Formula & Space group & Theory & Mean bond length between the Bi site and its 4 nearest neighbours [Å] \\
\hline
Bi$_{3}$AlGa$_{3}$As & Pm & r²SCAN & 2.724 \\